| formula | space group | case | method | result |
|---|---|---|---|---|
| Mg₂Pt₃Al (010) surface | Cmmm, No. 65 | 6.2 Å slab | r2SCAN | mean NN distance 2.637 Å; z_max − z_min of the slab's atomic positions 4.470 Å; minimum nearest-neighbour distance 2.529 Å |
| Zr₂Ti₂C₃N (112̄0) surface | R3̄m, No. 166 | 4.7 Å slab | r2SCAN | mean NN distance 2.152 Å; z_max − z_min of the slab's atomic positions 3.228 Å; minimum nearest-neighbour distance 2.039 Å |
| NiAuAgIn₂ (112̄0) surface | P3m1, No. 156 | 6.6 Å slab | r2SCAN | mean NN distance 2.674 Å; z_max − z_min of the slab's atomic positions 5.128 Å; minimum nearest-neighbour distance 2.590 Å |
| Pd₃In (100) surface | Pmmn, No. 59 | 4.6 Å slab | r2SCAN | mean NN distance 2.757 Å; z_max − z_min of the slab's atomic positions 2.313 Å; minimum nearest-neighbour distance 2.747 Å |
| Sc₄ZrRu₅ (110) surface | P4/mmm, No. 123 | 9.0 Å slab | r2SCAN | mean NN distance 2.704 Å; z_max − z_min of the slab's atomic positions 6.805 Å; minimum nearest-neighbour distance 2.672 Å |
| Mg₅Zn (101̄0) surface | R32, No. 155 | 7.7 Å slab | r2SCAN | mean NN distance 2.845 Å; z_max − z_min of the slab's atomic positions 6.665 Å; minimum nearest-neighbour distance 2.721 Å |
| CaZnGe (112̄0) surface | P6̄m2, No. 187 | 8.4 Å slab | PBEsol | mean NN distance 2.606 Å; z_max − z_min of the slab's atomic positions 6.633 Å; minimum nearest-neighbour distance 2.354 Å |
| SrMg₅P₄ (112̄0) surface | P3̄m1, No. 164 | 6.3 Å slab | HSE06 | mean NN distance 2.592 Å; z_max − z_min of the slab's atomic positions 4.464 Å; minimum nearest-neighbour distance 2.481 Å |
| IrPt₈ (001) surface | I4/mmm, No. 139 | 3.9 Å slab | r2SCAN | mean NN distance 2.610 Å; z_max − z_min of the slab's atomic positions 2.456 Å; minimum nearest-neighbour distance 2.606 Å |
| Zr₄Ag (101) surface | I4/m, No. 87 | 3.6 Å slab | PBEsol | mean NN distance 2.669 Å; z_max − z_min of the slab's atomic positions 2.643 Å; minimum nearest-neighbour distance 2.579 Å |
| Sc₅TiIn₆ (001) surface | Immm, No. 71 | 19.9 Å slab | r2SCAN | mean NN distance 3.085 Å; z_max − z_min of the slab's atomic positions 17.95 Å; minimum nearest-neighbour distance 3.019 Å |
| BaCaSb (100) surface | P4/nmm, No. 129 | 9.9 Å slab | r2SCAN | mean NN distance 3.267 Å; minimum nearest-neighbour distance 3.101 Å |
| Li₂SrAg₂P₂ (101̄1) surface | R3̄m, No. 166 | 7.4 Å slab | r2SCAN | mean NN distance 2.577 Å; z_max − z_min of the slab's atomic positions 6.489 Å; minimum nearest-neighbour distance 2.443 Å |
| TiWMoAl (110) surface | F4̄3m, No. 216 | 8.8 Å slab | r2SCAN | mean NN distance 2.631 Å; z_max − z_min of the slab's atomic positions 6.912 Å; minimum nearest-neighbour distance 2.544 Å |
| ScZr₃Cu₄ (110) surface | P4/mmm, No. 123 | 11.3 Å slab | r2SCAN | mean NN distance 2.690 Å; z_max − z_min of the slab's atomic positions 9.525 Å; minimum nearest-neighbour distance 2.627 Å |
| ordered Hg₀.₄Zn₀.₆S₀.₈Se₀.₂ (100) surface | I4̄m2, No. 119 | 7.9 Å slab | HSE06 | mean NN distance 2.358 Å; z_max − z_min of the slab's atomic positions 6.398 Å; minimum nearest-neighbour distance 2.290 Å |
| Au₄Si (110) surface | I4̄2m, No. 121 | 15.9 Å slab | r2SCAN | mean NN distance 2.462 Å; z_max − z_min of the slab's atomic positions 14.92 Å; minimum nearest-neighbour distance 2.402 Å |
| W3GaAl3Ge2 | C2 | (001) surface, 13.3 Å film | r2SCAN | mean NN distance 2.602 Å; z_max − z_min of the slab's atomic positions 11.66 Å; minimum nearest-neighbour distance 2.577 Å |
| Nb₃B₄ (010) surface | Immm, No. 71 | 8.2 Å slab | r2SCAN | mean NN distance 2.040 Å; z_max − z_min of the slab's atomic positions 6.605 Å; minimum nearest-neighbour distance 1.763 Å |
| Pd2AsTe | P21/c | (001) surface, 8.6 Å film | r2SCAN | mean NN distance 2.533 Å; z_max − z_min of the slab's atomic positions 8.494 Å; minimum nearest-neighbour distance 2.434 Å |
| α″-Fe₈N (101) surface | - | 16.5 Å slab | PBEsol | mean NN distance 1.998 Å; z_max − z_min of the slab's atomic positions 14.94 Å; minimum nearest-neighbour distance 1.800 Å |
| AuCrTe2 | R-3m | (11-20) surface, 7.9 Å film | r2SCAN | mean NN distance 2.613 Å; z_max − z_min of the slab's atomic positions 6.066 Å; minimum nearest-neighbour distance 2.567 Å |
| CrGeO4 | I41md | (110) surface, 4.4 Å film | r2SCAN | mean NN distance 1.783 Å; z_max − z_min of the slab's atomic positions 4.065 Å; minimum nearest-neighbour distance 1.764 Å |
| BiAsS3 | Pnma | (010) surface, 3.8 Å film | PBEsol | mean NN distance 2.325 Å; z_max − z_min of the slab's atomic positions 2.544 Å; minimum nearest-neighbour distance 2.245 Å |